Computed values

BaSr3In4As4 in I4mm, tetragonal by PET-MAD-S 1.6 (machine-learned potential) => volume 31.9 Å³ per atom
K2NbCl2Br4 in C2/m, monoclinic by SevenNet-0 (machine-learned potential) => volume 33.0 Å³ per atom
Zr6Al2BC in R-3m, rhombohedral, 2 + 2 superlattice by PET-OMat-S (machine-learned potential) => volume 19.1 Å³ per atom
HfTiRhAu3 in P4mm, 1 + 1 superlattice by PET-OMat-S (machine-learned potential) => volume 17.3 Å³ per atom